First-principles data

compound, system, method, remark, result
a-HfO₂ (6.7 OH/nm²), "reaction [C3H3N2]H* + Hf(NMe2)4 → [C3H3N2]Hf(NMe2)3* + HNMe2 (Hf(NMe2)4 = tetrakis(dimethylamido)hafnium) at a full inhibitor layer of imidazole (bound by imidazole + OH* → C3H3N2* + H2O; 3.3 per nm²), less one molecule per cell,, in-plane cell area 1.19 nm²", rev-vdW-DF2//r2SCAN+rVV10, not checked against measurements; one patch of a glass that a learned potential made; other bonds change too, reaction energy from the separated reactants to the adsorbed products -1.99 eV; reaction energy between isolated reactants and isolated products -1.61 eV
clean TiN (100) facet, "reaction TiBr4 → TiBr3* + Br* at a full inhibitor layer of aniline (bound by aniline → C6H6N* + ½ H2; 4.5 per nm²), less one molecule per cell,, in-plane cell area 1.78 nm²", rev-vdW-DF2//r2SCAN+rVV10, not checked against measurements, reaction energy from the separated reactants to the adsorbed products -0.53 eV